{"formula": "monoclinic Ag3Al2GaO6", "sg": "C2/m, #12", "xc": "DFT (PBEsol)", "isotropic shear modulus μ (Hill approximation) [GPa]": 59.03, "Hill Young's modulus EH [GPa]": 158.3, "maximum zone-centre vibrational frequency of the computational cell [cm⁻¹]": 679.5, "mixing enthalpy with respect to R-3m AgAlO2 and R-3m AgGaO2 [meV atom⁻¹]": 4.227, "Poisson's ratio (Voigt–Reuss–Hill average)": 0.341, "polycrystalline P-wave velocity [km/s]": 6.053}
{"formula": "tetragonal Ta5Pd2", "sg": "I4/mmm, #139", "xc": "SOGGA", "N(E) within ~0.2 eV of EF [states/eV per atom]": 0.819}